{"compound": "LaPtAu", "space_group": "Pnma, #62", "method": "r2SCAN meta-GGA", "cell volume per atom [Å3/atom]": 23}
{"compound": "bismuth orthoborate", "space_group": "R-3c, #167", "method": "r2SCAN+rVV10", "enthalpy of formation [eV atom⁻¹]": -2.0}
{"compound": "OsOClF2", "space_group": "P42/mnm", "method": "a learned potential, on a structure that the potential relaxed and DFT didn't", "volume of the MLFF-optimized structure without DFT optimization [Å3/atom]": 16.69, "energy of formation ΔE_f from a machine-learned interatomic potential at the geometry optimized with that potential rather than DFT [eV atom⁻¹]": -1.128, "machine-learned force field energy above the hull of competing phases (MLFF-optimised geometry, not optimised by DFT) [meV/atom]": 90}
{"compound": "CaPt(CN)2", "space_group": "C2/m, #12", "system": "gap: HSE06, wavelength: 589, thickness: 500", "method": "r2SCAN with independent particles and HSE06's gap, where absorption reaches 1 per μm", "threshold energy hν for an absorption coefficient of 1 per micron [eV]": 1.27}
{"compound": "LiTaOS", "space_group": "R-3m, #166", "method": "r2SCAN meta-GGA", "cell volume per atom [Å3/atom]": 12}
{"compound": "Rh2Be17", "space_group": "P-6m2, #187", "method": "DFT (PBE)", "density ρ [g/cm³]": 3.67, "cohesive energy of the solid [eV atom⁻¹]": 4.20, "DOS at the Fermi level [per eV per atom]": 0.03, "observed": "Rh2Be17 (phase not stated): density = 3.6 g/cm³ (X-ray density)"}
{"compound": "NiIrPS3", "space_group": "P2_1, #4", "method": "r2SCAN+rVV10", "stabilization energy of the best altermagnetic state over the best non-altermagnetic state [meV per magnetic atom]": 8.8, "average altermagnetic (AM) splitting of opposite-spin bands [eV]": 0.117, "maximum altermagnetic splitting ΔE_max [eV]": 0.40}
{"compound": "NaInF4", "space_group": "P2/c, #13", "method": "r2SCAN meta-GGA", "density ρ [g/cm³]": 4.25, "cohesive energy of the solid [eV atom⁻¹]": 4.05}
{"compound": "anti-ThCr2Si2-type Gd2BiO2", "method": "r2SCAN meta-GGA", "maximum magnetic moment on an individual atom [Bohr magnetons]": 6.85, "saturation magnetisation μ_0M_s [T]": 0.00, "abs(P(E_F)) [%]": 0.0, "magnetic energy difference ΔE = E_other − E_FM (lowest-energy other order) [meV per magnetic atom]": -8}
{"compound": "ZnTaO3F", "space_group": "P2_1, #4", "method": "HSE06 hybrid DFT", "theoretical minimum vertical gap between the valence and conduction bands [eV]": 5.32}
{"compound": "LaPCl", "space_group": "P2_1/c, #14", "method": "r2SCAN+rVV10", "enthalpy of formation [eV atom⁻¹]": -2.0}
{"compound": "Ta3Ni4Be3Si2", "space_group": "C2/m", "method": "r2SCAN meta-GGA", "enthalpy of formation [eV atom⁻¹]": -0.4}
{"compound": "Ti3Bi", "space_group": "Pm-3n, #223", "method": "DFT (PBE)", "cell volume per atom [Å3/atom]": 19}
{"compound": "GdMg4Tl3", "space_group": "Amm2, #38", "method": "r2SCAN meta-GGA", "density ρ [g/cm³]": 7.26, "energy relative to competing phases [meV/atom]": 114, "cohesive energy of the solid [eV atom⁻¹]": 2.22, "DOS at the Fermi level [per eV per atom]": 0.38}
{"compound": "CoSiSb", "space_group": "Pmn2_1, #31", "method": "r2SCAN meta-GGA", "cell volume per atom [Å3/atom]": 17}
{"compound": "Ca7Fe2O9", "space_group": "P-3m1, #164", "method": "r2SCAN+U", "net spin moment [Bohr magnetons per atom]": 0.0}
{"compound": "EuRu2P2", "space_group": "I4/mmm, #139", "method": "DFT (PBE)", "density ρ [g/cm³]": 8.02, "cohesive energy of the solid [eV atom⁻¹]": 5.46, "DOS at the Fermi level [per eV per atom]": 0.53}
{"compound": "Li7ONTe", "space_group": "Ima2", "method": "HSE06 hybrid DFT", "theoretical bandgap energy [eV]": 3.8}
{"compound": "IrSi2", "space_group": "Fm-3m, #225", "method": "DFT (PBE)", "cell volume per atom [Å3/atom]": 16}
{"compound": "Sc6BeZnN2", "space_group": "Fm-3m", "method": "r2SCAN meta-GGA", "enthalpy of formation [eV atom⁻¹]": -1.0}
{"compound": "YCo13", "space_group": "Fm-3c", "system": "double counting: fixed, kelvin: 1200", "method": "PBEsol+DMFT at 1200 K with a fixed double counting", "magnetic-ion contribution to the states at the poorer edge of the DMFT gap (0 if there is no gap or a wide band sets it) [%]": 0.0}
{"compound": "EuZrSe3", "space_group": "Pnma, #62", "method": "r2SCAN+U, with Eu²⁺ and U = 5 eV", "position of the lowest unoccupied 4f level (r2SCAN+U) [eV]": 9.5, "top of the occupied 4f states (r2SCAN+U) [eV]": -0.8}
{"compound": "Mn4Ni2RhPd", "space_group": "I4/mmm", "method": "r2SCAN meta-GGA", "cell volume per atom [Å3/atom]": 13}
{"compound": "CeCoF6", "space_group": "R-3, #148", "method": "r2SCAN+U", "remark": "the magnetic order is undecided", "net spin moment [Bohr magnetons per atom]": 0.0}